Calculated properties

| compound | symmetry | experiment | theory | formation energy from the elements [eV atom⁻¹] |
|---|---|---|---|---|
| Ba$_2$SrZn$_2$Ge$_2$ (barium strontium zinc germanide) | #166 | - | r2SCAN+rVV10 | -0.53 |
| rhombohedral alite (Ca$_3$SiO$_5$) | - | formation enthalpy = -700.6 kcal/mol, or -3.376 eV/atom (hatrurite) | r²SCAN | -3.24 |